Calculated properties

zincite (ZnO), sulfur on the oxygen site adjacent to nitrogen on the oxygen site, charge 0, spin 1/2, about Cs symmetry, nucleus: Zn with 1 N at 1.97 Å and 3 O at 2.00 Å, 1.97 Å from the atom with the most spin by HSE06 hybrid DFT => C_Q(⁶⁷Zn) -10.4 MHz, EFG asymmetry (V_xx − V_yy)/V_zz 0.70, spin-up minus spin-down electron count in the atom's Voronoi cell 0.011 electrons, site-projected net spin of s character (PAW sphere) -0.003 electrons, PAW-sphere p spin population of the atom 0.001 electrons, d-orbital spin population in the atom's PAW sphere 0.014 electrons
InGaZnO₄ (P2/m, no. 10), lithium on the zinc site adjacent to lithium on the zinc site, Ga and Zn ordered in rows, charge -1, spin 1/2, about Cs symmetry, nucleus: Zn with 4 O at 1.96 to 2.03 Å, 4.11 Å from the atom with the most spin, mean of 2 alike by DD-PBE0 on HSE06 geometries => C_Q(⁶⁷Zn) -7.66 MHz, spin-up minus spin-down electron count in the atom's Voronoi cell 0.001 electrons
sapphire (Al₂O₃), zinc on the aluminum site adjacent to fluorine on the oxygen site, charge +1, spin 1/2, about C1 symmetry, nucleus: Zn with 4 O at 1.88 to 2.17 Å, part of the defect, 2.4 Å from the atom with the most spin by PBEsol on HSE06 geometries => C_Q(⁶⁷Zn) 33.7 MHz, spin-up minus spin-down electron count in the atom's Voronoi cell 0.059 electrons
zinc-blende GaAs (F-43m), Ga on As's site next to Zn on Ga's site, charge 0, spin 1/2, about Cs symmetry, nucleus: Zn with 3 As at 2.39 to 2.40 Å, part of the defect, 3.13 Å from the atom with the most spin by r2SCAN on HSE06 geometries (remark: probably depends on the cell's size) => C_Q(⁶⁷Zn) 52.5 MHz, spin-up minus spin-down electron count in the atom's Voronoi cell 0.002 electrons